Simulation summary

With RPBE//rev-vdW-DF2, we obtain for the reaction CoCp2* → Co(Cp)* + (Cp)* on Co(0001) (remark: it probably has a faster way to split; the saddle is mainly another motion than the bond's breaking) a barrier height from the adsorbed reactant to the transition state of 1.58 eV and a transition-state level on the energy profile, with the gas-phase reactant as zero of 1.45 eV.
Calculations on a C atom (in a molecule with no bond to the surface; bonded to 3 H and C; one of 2 alike) of intact adsorbed iPrOH on α-cristobalite SiO2(101) with 2.4 OSiMe3 and 2.4 OH per nm² (coverage 0.61 per nm²) with PBEsol ΔSCF on r²SCAN+rVV10 geometries (remark: not checked against measurements; one of several forms of this termination) yield a core-level C 1s binding-energy shift (relative to C bonded to 3 H and C in gaseous iPrOH) of -1.09 eV.
With RPBE, we obtain for the Al vacancy defect on the CrB-type ZrAl(001) surface terminated by both Al and Zr atoms (surface reconstruction not considered) (remark: not checked against measurements; this ideal face wouldn't be stable in equilibrium) an E_f,eff (300 °C, stoichiometric bulk reference) of 0.58 eV.
Calculations on the reaction Ru(EtCp)2 → C14H17Ru* + H* (by C-H scission; Ru(EtCp)2 = bis(ethylcyclopentadienyl)ruthenium) at a full inhibitor layer of benzaldehyde (bound by benzaldehyde → C7H5O* + ½ H2; 2.5 per nm²), less one molecule per cell, on clean (0001) surface of ruthenium (surface cell area 1.57 nm²) with r²SCAN+rVV10 yield a C–H distance of the forming or breaking bond in the activated complex of 1.50 Å, a H–Ru distance of the forming or breaking bond in the activated complex of 1.67 Å and a C–Ru distance of the forming or breaking bond in the activated complex of 2.47 Å.
Calculations on the gas-phase dissociative electron attachment e⁻ + Hhfac → hfac⁻ + H (parent molecule: hexafluoroacetylacetone (enol), hfac: the neutral radical of the hexafluoroacetylacetonato ligand) with r²SCAN-D4//ωB97X-D3(BJ) (remark: not checked against measurements) yield a 0 K thermochemical limit for the reaction of 0.09 eV.
Calculations on the gas-phase dissociative ionization e⁻ + B(OMe) → B⁺ + OCH3 + 2 e⁻ with r²SCAN-D4//ωB97X-D3(BJ) (remark: not checked against measurements) yield a 0 K thermochemical limit for the reaction of 14.81 eV.
Calculations on the gas-phase reaction Al(N(CH3)2)Cl2 → Al(CH3NCH2)Cl2 + H with RPBE//PBE0-D3(BJ) (remark: not checked against measurements) yield a ΔH_rxn at 298 K of 354.4 kJ mol⁻¹.
Calculations on disorder due to antisite defects in TiAl2 [Cmmm] (S_LRO = -0.01, versus 1 for the ordered crystal and 0 for random site occupancy) with r²SCAN on PBEsol geometries (remark: run without spin, though such a defect may be magnetic) yield an approximate percentage of the projected density of states at EF on Ti atoms of 89 % and an approximate percentage of the projected density of states at EF on Al atoms of 11 %.
With DFT-r2SCAN, we obtain for an O atom (bonded to 2 Ga and 1 Zn; 3.50 Å from the defect) at an O vacancy holding one H (charge +1; as H on metal; the missing O was bonded to 2 In, 1 Ga and 1 Zn; nearest metals Ga at 1.7 Å, In at 2.4 Å, Zn at 2.6 Å, In at 2.8 Å and Zn at 3.2 Å) in amorphous InGaZnO4 (remark: not checked against measurements; a learned potential made the glass; without the cell's charged background, about 0.2 eV higher per unit of positive charge; with the core hole its sign may differ) an O 1s binding energy shift in the initial-state approximation, relative to the O mean in the pristine film of 0.19 eV and an initial-state ΔBE(O 1s) vs. the same atom without the defect of 0.12 eV.
Calculations on one He atom in amorphous ZrSiO4 (at one cell's bottleneck, in a ring of 2 Zr, 3 Si and 5 O atoms, centred 1.96 Å from the nearest atom of the undisturbed glass, closest contact He to O 2.18 Å) with r²SCAN+rVV10 (remark: this method missed its lab check on average over such films; a learned potential made the glass) yield an Ea for permeation (highest transition state on the easiest route through the glass vs. the free gas) of 0.69 eV, an energy barrier for diffusion along the easiest path through the glass (highest point minus lowest-energy site) of 0.69 eV and a ZPE correction to the activation energy of permeation of 0.07 eV.
Calculations on the reaction Mo(MeCp)(CO)2(NO) → O* + C8H7MoNO2* (Mo(MeCp)(CO)2(NO) = dicarbonyl(methylcyclopentadienyl)(nitrosyl)molybdenum) at a full inhibitor layer of acetylacetone (enol) (bound by Hacac → C5H7O2* + ½ H2; 3.4 per nm²), less one molecule per cell, on pristine TiN(100) (surface cell area 1.78 nm²) with rev-vdW-DF2//r²SCAN+rVV10 (remark: not checked against measurements; the top may be a constrained point on the way into the layer) yield a ΔETS (vs. separated reactants) of 0.30 eV and a transition-state destabilization by the inhibitor (positive if raised), inhibited minus uninhibited surface at their respective best sites of 2.06 eV.
Calculations on an O atom (bonded to 1 In and 2 Zn at 1.87 to 2.11 Å) in amorphous multicomponent oxide with In, Ga and Zn cations in a mole ratio of 1:3:6 (non-defective cell, melt-quench realization 2) with DFT-r2SCAN (remark: such values missed their lab check; a learned potential made the glass) yield a ¹⁷O NMR quadrupolar coupling parameter C_Q of 3.87 MHz and a ηQ of 0.14.